DFT results

We ran r2SCAN+rVV10 on a surface Si atom (bonded to 3 Si, and to O of the adsorbate; level with the adsorbate-free surface's top heavy atom) beside reacted CF3COOH (turned into C2H2F3O2 (with H from the slab, on Si)) on Si(111) slab with every first-layer Si singly terminated by H (at a coverage of 0.87/nm²) (remark: other products may be lower) and found that its lower end of the Si–Si bond-length range is 2.34 Å, its d$_{max}$(Si–Si) is 2.35 Å and its distance from surface Si to the bonded O atom of the adsorbate is 1.68 Å.

We ran r2SCAN+rVV10 on a surface Si atom (bonded to 2 Si and 4 Ti, and to Ti of the adsorbate; 0.1 Å below the adsorbate-free surface's top heavy atom) beside reacted TiCp(NMe2)3 (split into C6H18N3Ti (on Si and Ti) and C5H5 (on Ti)) on pristine C54 TiSi$_2$(001) (at a coverage of 0.64/nm²) (remark: the thin slab distorts; the surface is metastable, as it has a lower form; other products may be lower) and found that its lower end of the Si–Si bond-length range is 2.44 Å, its d$_{max}$(Si–Si) is 2.56 Å, its Si-Ti bond length (min) is 2.57 Å, its longest Si–Ti bond is 2.79 Å and its distance from surface Si to the bonded Ti atom of the adsorbate is 2.72 Å.